[MACE-MPA-0 (machine-learned potential)] Pd1 Pt1 Si1 in I-4m2, neutral Si_{Pd}, relative to the pure elements, supercell of 24 atoms (remark: doubtful): formation energy = 1.79 eV
[DFT-PBEsol] C1 Ge1 Sn2 in P-4m2, neutral C_{Ge}, relative to the pure elements, supercell of 32 atoms (remark: doubtful: it includes the strain energy of another functional's geometry): formation energy = 1.52 eV
[AM05] Se1 Si2 Sr5 in P4/mmm, neutral V_{Si}, relative to the pure elements, supercell of 32 atoms (remark: doubtful: it includes the strain energy of another functional's geometry): formation energy = 0.95 eV
[DFT (r2SCAN)] Ag1 O4 Tc1 in I41/a, neutral V_{Ag}, relative to the pure elements, supercell of 24 atoms (remark: doubtful: it includes the strain energy of another functional's geometry): formation energy = 1.73 eV
[PET-OMat-S+D3(BJ) (machine-learned potential)] monoclinic HfO2 in P21/c, neutral V_{Hf}, Hf-rich environment, 24 atoms per supercell: formation energy = 16.71 eV
[DFT-PBEsol] Al2 Co1 Cu1 in P4/mmm, neutral Cu_{Co}, relative to the pure elements, supercell of 32 atoms: formation energy = 0.80 eV
[PET-OMAD-S (machine-learned potential)] Hf2AuAl3 in R-3m, neutral Al-on-Hf antisite, 24-atom cell, from the pure elements: formation energy = 1.41 eV
[MACE-MPA-0 (machine-learned potential)] Ag1 Au1 In1 in F-43m, neutral Ag_{Au}, relative to the pure elements, supercell of 24 atoms: formation energy = 0.51 eV
[DFT (r2SCAN)] Al1 B2 Re2 in Cmmm, neutral V_{Al}, relative to the pure elements, supercell of 25 atoms: formation energy = 1.36 eV
[DFT-PBEsol] Bi1 K1 S2 in R-3m, neutral Cu_{i}, relative to the pure elements, supercell of 28 atoms: formation energy = 1.63 eV
[DFT-PBEsol] As1 Ga1 In1 Sb1 in Pmm2, neutral V_{Ga}, relative to the pure elements, supercell of 32 atoms: formation energy = 2.24 eV
[DFT (LDA)] Cd1 Pb1 Se1 Te1 in R3m, neutral V_{Pb}, (0001) biaxial strain ε = +3% (indexed on the ordered crystal's axes), 28 atoms per cell, elemental reference states: formation energy = 1.57 eV